Simulation summary

Q: What does PET-OMat-S (machine-learned potential) give for PdCuSn2 in P-3m1?
A: The volume is 20.0 Å³ per atom.

Q: What does GGA-PBEsol give for L12 Al₃Sc (-1.5% biaxial strain parallel to (110))?
A: The volume is 16.5 Å³ per atom.